Computed values

## Pd5Si (No. 63), neutral vacancy on the Pd sublattice (next to 11 Pd and 1 Si), 36-atom cell
HSEsol results
density of states within about 0.4 eV of the Fermi energy: 0.464 states/eV per atom

## SrAu3Zn2 (No. 191), Li on the Zn site, 25% Li
AM05 results
remark: doubtful
density of states within about 0.4 eV of the Fermi energy: 0.376 states/eV per atom

## AgCu6In (No. 187), Pd on the Cu site (site 1 of 2), 1 in 18
HSE12 results
density of states within about 0.4 eV of the Fermi energy: 0.200 states/eV per atom

## W2MoPd (No. 129)
r2SCAN+SOC results
remark: doubtful: the average over energy may be far from the value at the Fermi level itself, and can even change the other way
density of states within about 0.4 eV of the Fermi energy: 0.690 states/eV per atom

## Sr5AgO6 (No. 12), neutral interstitial Sr, 36-atom cell
GAM results
remark: doubtful: a label or description may not fit the structure that was computed
density of states within about 0.4 eV of the Fermi energy: 0.307 states/eV per atom

## Hf6TiN7 (No. 139)
PBEsol results
density of states within about 0.4 eV of the Fermi energy: 0.327 states/eV per atom

## LaIrSbO6 (No. 149), neutral F at an interstitial site, 27-atom cell
r2SCAN-L results
density of states within about 0.4 eV of the Fermi energy: 0.344 states/eV per atom
degree of spin polarisation around E_F: -49.78 %
total magnetization of the cell: 4.001 μ_B
maximum local spin moment: 0.782 μ_B

## filled skutterudite BaFe4Sb12, neutral vacancy on the Sb sublattice, 34-atom cell
HSE06 results
density of states within about 0.4 eV of the Fermi energy: 0.228 states/eV per atom
degree of spin polarisation around E_F: 34.29 %
total magnetization of the cell: 11 μ_B
maximum local spin moment: 2.561 μ_B

## Mn2Co3NiAu2N (Fmm2)
r²SCAN results
density of states within about 0.4 eV of the Fermi energy: 0.554 states/eV per atom
degree of spin polarisation around E_F: -24.94 %
maximum local spin moment: 3.360 μ_B

## Ca2PtAu (No. 225), Y on the Ca site, 1 in 16
r²SCAN results
density of states within about 0.4 eV of the Fermi energy: 0.462 states/eV per atom

## Ta2Ni3 (No. 129), Hf on the Ta site (10-fold site), 1 in 16
HSE06 results
density of states within about 0.4 eV of the Fermi energy: 0.323 states/eV per atom

## CaNi3Al2 (No. 191), Zr on the Ca site, 1 in 6
HSE06 results
density of states within about 0.4 eV of the Fermi energy: 0.344 states/eV per atom